Calculated properties

Calculations on monoclinic Pt2SnS6 [C2/m] with r²SCAN + spin-orbit coupling yield a valence spin splitting of 0.00 meV, a valence spin splitting coefficient α of 0.00 eV Å, a conduction spin splitting of 0.00 meV and a conduction spin splitting coefficient α of 0.00 eV Å. With r²SCAN + spin-orbit coupling, we obtain for rhombohedral KHF2 [R-3m] a valence spin splitting of 0.00 meV, a valence spin splitting coefficient α of 0.00 eV Å, a conduction spin splitting of 0.00 meV and a conduction spin splitting coefficient α of 0.00 eV Å. With r²SCAN + spin-orbit coupling, we obtain for monoclinic C12H18O2S [C2] a valence spin splitting of 0.00 meV and a conduction spin splitting of 0.00 meV. With r²SCAN + spin-orbit coupling, we obtain for triclinic C8H3ClO3 [P-1] a valence spin splitting of 0.00 meV, a valence spin splitting coefficient α of 0.00 eV Å, a conduction spin splitting of 0.00 meV and a conduction spin splitting coefficient α of 0.00 eV Å. With r²SCAN + spin-orbit coupling, we obtain for Li3Y3TiS8 [R-3m] a valence spin splitting of 0.00 meV, a valence spin splitting coefficient α of 0.00 eV Å, a conduction spin splitting of 0.00 meV and a conduction spin splitting coefficient α of 0.00 eV Å. With r²SCAN + spin-orbit coupling, we obtain for CsCl-type KBr a valence spin splitting of 0.00 meV, a valence spin splitting coefficient α of 0.00 eV Å, a conduction spin splitting of 0.00 meV and a conduction spin splitting coefficient α of 0.00 eV Å. With r²SCAN + spin-orbit coupling, we obtain for tetragonal AcNbON2 [P4mm] a valence spin splitting of 0.00 meV, a conduction spin splitting of 0.00 meV and a conduction spin splitting coefficient α of 0.11 eV Å. Calculations on monoclinic C13H15N3O3 [Cc] with r²SCAN + spin-orbit coupling yield a valence spin splitting of 0.00 meV and a conduction spin splitting of 0.00 meV. Calculations on rhombohedral InTaCl6 [R-3m] with r²SCAN + spin-orbit coupling yield a valence spin splitting of 0.00 meV, a valence spin splitting coefficient α of 0.00 eV Å, a conduction spin splitting of 0.00 meV and a conduction spin splitting coefficient α of 0.00 eV Å. With r²SCAN + spin-orbit coupling, we obtain for triclinic C26H32N2O8 [P-1] a valence spin splitting of 0.00 meV, a valence spin splitting coefficient α of 0.00 eV Å, a conduction spin splitting of 0.00 meV and a conduction spin splitting coefficient α of 0.00 eV Å. Calculations on monoclinic Ba2V2Te2O11 [P21/m] with r²SCAN + spin-orbit coupling yield a valence spin splitting of 0.00 meV, a valence spin splitting coefficient α of 0.00 eV Å, a conduction spin splitting of 0.00 meV and a conduction spin splitting coefficient α of 0.00 eV Å. With r²SCAN + spin-orbit coupling, we obtain for monoclinic Na2CdPtO4 [P2/m] a valence spin splitting of 0.00 meV, a valence spin splitting coefficient α of 0.00 eV Å, a conduction spin splitting of 0.00 meV and a conduction spin splitting coefficient α of 0.00 eV Å. With r²SCAN + spin-orbit coupling, we obtain for monoclinic C12H14AgN3O3S [Pc] a valence spin splitting of 7 meV, a valence spin splitting coefficient α of 0.05 eV Å and a conduction spin splitting of 0.00 meV. With r²SCAN + spin-orbit coupling, we obtain for monoclinic RbK2In3Br6 [C2/m] a valence spin splitting of 0.00 meV, a valence spin splitting coefficient α of 0.00 eV Å, a conduction spin splitting of 0.00 meV and a conduction spin splitting coefficient α of 0.00 eV Å. With r²SCAN + spin-orbit coupling, we obtain for rhombohedral Tl2CaGeBr6 [R3] a valence spin splitting of 0.00 meV, a valence spin splitting coefficient α of 0.06 eV Å, a conduction spin splitting of 14 meV and a conduction spin splitting coefficient α of 0.22 eV Å. Calculations on trigonal K3PbCd2F9 [P-3m1] with r²SCAN + spin-orbit coupling yield a valence spin splitting of 0.00 meV, a valence spin splitting coefficient α of 0.00 eV Å, a conduction spin splitting of 0.00 meV and a conduction spin splitting coefficient α of 0.00 eV Å. Calculations on trigonal KBaLaBr6 [P-31c] with r²SCAN + spin-orbit coupling yield a valence spin splitting of 0.00 meV, a valence spin splitting coefficient α of 0.00 eV Å, a conduction spin splitting of 0.00 meV and a conduction spin splitting coefficient α of 0.00 eV Å. Calculations on triclinic C7H5Cl5OTi [P-1] with r²SCAN + spin-orbit coupling yield a valence spin splitting of 0.00 meV, a valence spin splitting coefficient α of 0.00 eV Å, a conduction spin splitting of 0.00 meV and a conduction spin splitting coefficient α of 0.00 eV Å. With r²SCAN + spin-orbit coupling, we obtain for orthorhombic RaCuScS3 [Cmcm] a valence spin splitting of 0.00 meV, a valence spin splitting coefficient α of 0.00 eV Å, a conduction spin splitting of 0.00 meV and a conduction spin splitting coefficient α of 0.00 eV Å. Calculations on triclinic C12H8ClFN4O7 [P-1] with r²SCAN + spin-orbit coupling yield a valence spin splitting of 0.00 meV, a valence spin splitting coefficient α of 0.00 eV Å, a conduction spin splitting of 0.00 meV and a conduction spin splitting coefficient α of 0.00 eV Å. With r²SCAN + spin-orbit coupling, we obtain for monoclinic PbCd2Br6 [C2/m] a valence spin splitting of 0.00 meV, a valence spin splitting coefficient α of 0.00 eV Å, a conduction spin splitting of 0.00 meV and a conduction spin splitting coefficient α of 0.00 eV Å. With r²SCAN + spin-orbit coupling, we obtain for orthorhombic Ce2YTiN5 [Cmc21] a valence spin splitting of 0.00 meV, a valence spin splitting coefficient α of 0.09 eV Å and a conduction spin splitting of 8 meV. Calculations on Cs2PtBr2Cl4 [I4/mmm] with r²SCAN + spin-orbit coupling yield a valence spin splitting of 0.00 meV, a valence spin splitting coefficient α of 0.00 eV Å, a conduction spin splitting of 0.00 meV and a conduction spin splitting coefficient α of 0.00 eV Å. Calculations on monoclinic BaAlPaO5 [C2/c] with r²SCAN + spin-orbit coupling yield a valence spin splitting of 0.00 meV, a valence spin splitting coefficient α of 0.00 eV Å, a conduction spin splitting of 0.00 meV and a conduction spin splitting coefficient α of 0.00 eV Å.